According to r2SCAN, Ti6NbIn3 (space group P21/m, #11) has a Ti 3d PDOS at E_F (states/eV/Ti atom) of 0.82, a Nb 4d PDOS at E_F (states/eV/Nb atom) of 0.50, an In 5s PDOS at E_F (states/eV/In atom) of 0.009 and an In 5p PDOS at E_F (states/eV/In atom) of 0.17.
At the r2SCAN level, PtIn (space group P63/mmc) shows a Pt 5d PDOS at E_F (states/eV/Pt atom) of 0.14, an In 5s PDOS at E_F (states/eV/In atom) of 0.085 and an In 5p PDOS at E_F (states/eV/In atom) of 0.31.